| crystal | functional | O2 dissociation barrier [eV] | dissociative chemisorption energy ΔE_diss of O2 [eV] | work function Φ before O2 reaches the surface [eV] |
|---|---|---|---|---|
| O2 on Rh(111), with oxygen at 3/4 ML | r2SCAN (our DFT code, free layers: 2, k points: 12, layers: 4) | 1.2 | -1.54 | 6.61 |
| O2 on +2.6%-strained Pt(111) at an oxygen coverage of 3/4 ML | BEEF-vdW (Quantum ESPRESSO, free layers: 2, k points: 12, layers: 4) | 1.39 | 0.82 | 6.65 |
| O2 on Ti(0001), with oxygen at 3/4 ML | r2SCAN (VASP, free layers: 2, k points: 12, layers: 4) | 0.00 | -10.2 | 4.68 |
| O2 on Nb(110), with oxygen at 3/8 ML, beside the pair | the mean of r2SCAN and BEEF-vdW | 0.00 | -9.09 | 4.69 |
| O2 on Mo(110), with oxygen at 1/4 ML | BEEF-vdW (Quantum ESPRESSO, free layers: 2, k points: 12, layers: 4) | 0.00 | -7.32 | 4.90 |
| O2 on +2%-strained Ru(0001) at an oxygen coverage of 3/4 ML | r2SCAN (our DFT code, free layers: 2, k points: 12, layers: 4, vacuum ang: 18) | 0.03 | -3.67 | 6.40 |
| O2 on an adsorbate-free platinum monolayer supported on the ruthenium (0001) surface | HSE06 (our DFT code, layers: 4, spin orbit: False) | 1.9 | 0.18 | 5.57 |
| O2 on a Mo monolayer on W(110) with 3/8 ML of preadsorbed O next to the pair | HSE06 (VASP) | 0.10 | -6.92 | 5.07 |